Calculated properties

GdCd₄In (space group F4̄3m) by DFT (r2SCAN) -> net magnetic moment μ 0.0 μ_B/atom
FeCo₂NiAl₂ (space group P3̄m1) by DFT (r2SCAN) -> net magnetic moment μ 1.0 μ_B/atom
YAlB₂O₆ (space group C2/c) by DFT (r2SCAN) -> net magnetic moment μ 0.0 μ_B/atom
Cr₂H₅ (space group C2/c) by DFT (r2SCAN) -> net magnetic moment μ 0.0 μ_B/atom
Os2SiB2 (space group P63/mmc) by DFT (r2SCAN) -> net magnetic moment μ 0.0 μ_B/atom
Ta₃W₄Mo₂As (space group P4/nmm) by DFT (r2SCAN) -> net magnetic moment μ 0.0 μ_B/atom
Lu₂Ni₁₂As₇ (space group P6̄) by DFT (r2SCAN) -> net magnetic moment μ 0.0 μ_B/atom
K₃Ca₂U₃S₈ (space group R3̄m) by DFT (r2SCAN) -> net magnetic moment μ 0.0 μ_B/atom